crystal & symmetry & case & functional & remark & result \\
\hline
amorphous In-Zn-O with In:Zn = 2:1 & - & O atom (bonded to 3 In and 1 Zn; 3.21 Å from the defect) at an O vacancy holding one H (charge -1; as H on metal; the missing O was bonded to 2 In and 2 Zn; nearest metals Zn at 2.1 Å, Zn at 2.2 Å, In at 2.5 Å, In at 2.5 Å and In at 3.2 Å) & r2SCAN & such values missed their lab check; a learned potential made the glass; the structure isn't a minimum in HSE06; it may ionize in a larger cell; metals trap two of the electrons, and in HSE06 such forms are almost never as stable as charge +1; includes a lasting rearrangement of the glass & ¹⁷O quadrupolar coupling constant C_Q 2.61 MHz; ηQ 0.72 \\
Ge(111) with one H on each top Ge atom & - & etch step (*Ge)3Ge(OCH3) + HCl(g) → (*Ge)2GeCl(OCH3) + *GeH (HCl breaking the Ge-Ge back bond), surface unit cell of 1.25 nm² & transition-state theory on ωB97M-V//r2SCAN+rVV10 & r2SCAN+rVV10 missed its lab check on barriers & log10 of the rate per empty site in s⁻¹ for gas-phase reactant at 1 Torr crossing the barrier at 25 °C -26.4; log10 of the rate per empty site in s⁻¹ for gas-phase reactant at 1 Torr crossing the barrier at 250 °C -13.8; log10 of the rate per empty site in s⁻¹ for gas-phase reactant at 1 Torr crossing the barrier at 600 °C -6.9; log10 k (k in s⁻¹) at 25 °C, starting from the adsorbed state -22.8; log10 k (k in s⁻¹) at 250 °C, starting from the adsorbed state -7.6; log10 k (k in s⁻¹) at 600 °C, starting from the adsorbed state 0.5 \\
CH4 on Al/Co-terminated CoAl(110) in the presence of preadsorbed Al(CH3) (6.6 × 10¹⁴ cm⁻²) & - & 0.91 nm² surface supercell & RPBE//rev-vdW-DF2 & the same calculation in rev-vdW-DF2 missed its lab check on clean surfaces & ΔE_ads (negative for stable adsorption) 0.04 eV; weakening of adsorption relative to the clean surface (positive if weaker) -0.01 eV \\
rock-salt CaO with 1 Be for Ca in 16 formula units & - & stress-free, space group R3m & r2SCAN+rVV10 & not checked against measurements & relative contribution of O orbitals to the VB edge 0.97; fractional contribution of calcium to the conduction band edge 0.94; fractional contribution of oxygen to the conduction band edge 0.05 \\
zinc-blende Si0.5Ge0.5 & - & Co incorporated on the Si sublattice (Co_Si), an ordered alloy, charge -2, spin 3/2, about Td symmetry, nucleus: Si with 4 Ge at 2.39 to 2.40 Å, 7.86 Å from the atom with the most spin, mean of 12 alike & HSE06 & the isotropic part lacks core polarization & isotropic ²⁹Si hyperfine parameter A_iso -1.49 MHz; anisotropic ²⁹Si hyperfine constant b (A∥ = a + 2b) -0.22 MHz \\
c-silicon & - & Ni-B pair (Ni_i–B_Si), charge 0, spin 1/2, about Cs symmetry, nucleus: Si with 4 Si at 2.36 to 2.40 Å and 1 Ni at 2.77 Å, 2.77 Å from the atom with the most spin & DD-PBE0 on HSE06 geometries & another electronic state than HSE06's; the isotropic part lacks core polarization & isotropic ²⁹Si hyperfine parameter A_iso -1.16 MHz; anisotropic ²⁹Si hyperfine constant b (A∥ = a + 2b) -1.90 MHz \\
HfO2 & Pca21 & Al on Hf's site next to F on O's site, charge -1, spin 1/2, on the O site with 3 Hf at a mean 2.10 Å, about C1 symmetry, nucleus: F with 1 Al at 1.94 Å and 2 Hf at 2.40 to 2.47 Å, part of the defect, 2.47 Å from the atom with the most spin & DD-PBE0 on HSE06 geometries & this charge is never the stable one; the electron may be partly the host's own & isotropic ¹⁹F hyperfine coupling constant 248 MHz; anisotropic hf coupling A_aniso of ¹⁹F (A∥ = A_iso + 2A_aniso) 27.5 MHz; net spin within the atom's Voronoi cell 0.067 electrons \\
interstitial H in amorphous Ga-Sn-Zn oxide (Ga:Sn:Zn = 1:2:4) & - & charge -1, as a hydroxyl whose O is bonded to Zn at 1.99 Å, Sn at 2.06 Å, Sn at 2.40 Å, with the next O 1.85 Å from H & r2SCAN & a learned potential made the glass; this method's wavenumbers just missed their lab check & calculated harmonic O-H stretch frequency 3362 cm^-1; r(O–H) 0.983 angstrom; net Bader charge of H 0.62 e \\
SiF3I* dissociation to SiF2I* and F* on NiSi(010) with mixed Ni/Si termination (indexed with b < a < c) & - & - & harmonic transition-state theory on optB88-vdW//rev-vdW-DF2 & the same calculation in rev-vdW-DF2 missed its lab check on barriers; the path may rise further; only an estimate, as no saddle converged & base-10 logarithm of the forward reaction rate constant in s⁻¹ at 200 °C 9.2; base-10 logarithm of the forward reaction rate constant in s⁻¹ at 300 °C 9.7; base-10 logarithm of the forward reaction rate constant in s⁻¹ at 400 °C 10.0; log10(k_rev/s⁻¹) at 300 °C, per site at unit coverages 1.2; log10 of the reactive uptake coefficient per gas-surface collision at T = 300 °C -2.7 \\
H_O in a-InScO (In:Sc = 5:1) & - & 5 potential electron traps sampled, Fermi level at the conduction band bottom & r2SCAN & a learned potential made the glass; not checked against measurements & percentage of sites favoring the +1 charge state energetically 100 % \\
rhombohedral LAO & R-3c & vacancy-Si pair (Va_O–Si_Al), charge +1, atom: Al with 5 O at 1.84 to 1.88 Å, 2.0 Å from the defect & PBEsol ΔSCF on r2SCAN geometries & such values missed their lab check, which had only other elements & Al 2p binding energy shift with respect to the pristine bulk -0.11 eV \\
the reaction AlCl3* + NiCl2* → AlCl4* + NiCl* on Al-terminated NiAl(100) & - & - & rev-vdW-DF2 & close to its periodic image, so may depend on the cell's size & Ni–Cl distance in the transition state, breaking bond 2.96 angstrom; Al-Cl separation at the saddle point for the nascent bond 3.59 angstrom; ν‡ (magnitude of the imaginary frequency, fixed slab) 78 cm^-1; transition-state net Bader charge of the adsorbate -3.98 e; ZPVE correction to the forward barrier height -0.01 eV \\
L1₂ Al3Sc Σ11 (113)[1-10] symmetric tilt grain boundary with Co replacing Al & - & solute coverage of 0.9 nm⁻² & r2SCAN & not checked against measurements; the solute's site lies off the boundary plane & segregation energy from the same sort of site in bulk Al3Sc (negative if bound) at the most stable site 0.12 eV \\
SiO2 on Si0.75Ge0.25(110) coherently strained to Si & - & Si dangling bond (backed by three Si, a centre of the Pb family) near the interface, 0.9 Å into the Si0.75Ge0.25 from interface 1, total charge 0, reaction: Si-H → bare Si + H on a nearby anion & HSE06 & one path at one site in one model; this method missed its lab check & forward activation energy 2.05 eV; barrier height for the reverse reaction 0.04 eV; energy difference between final and initial states, E_f − Ei 2.02 eV \\
clean (0001) surface of hexagonal La2O3 & - & O atom (bonded to Ru, and to La of the surface; one of 3 alike) of intact adsorbed RuO4, adsorption density 0.83 nm⁻² & r2SCAN ΔSCF on r2SCAN+rVV10 geometries & its lab check passed, but had no case like this; the substrate's O line converged slowly & initial-state component of the O 1s binding energy shift with respect to the substrate line 3.17 eV \\
OH-containing amorphous SiO2 (OH/Si molar ratio 1/6, cell composition Si36O75H6) & - & reaction Si-OH + CH3OH → Si-OCH3 + H2O of one molecule with one Si-OH bond, at one 1.61 Å bond picked as typical, with the attacked Si bonded to 4 O, and the leaving O to 1 H and 1 Si at an angle of 127° to the bond, at the transition state & r2SCAN+rVV10 & the glass is a bond-switching model; the highest of 2 saddles; a higher saddle may lie on the way & partial-Hessian imaginary frequency (remaining host atoms fixed) 726 cm^-1; r(Si_attacked–O_leaving) 1.78 angstrom; Si–O_mol distance at the attacked Si 1.86 angstrom; O(molecule)–H(transferred) distance 1.33 angstrom; leaving O–transferred H separation 1.11 angstrom \\